DFT results

formula	space group	theory	calculated band gap [eV]
Sc3Pd7	C2/m	HSE06	0.00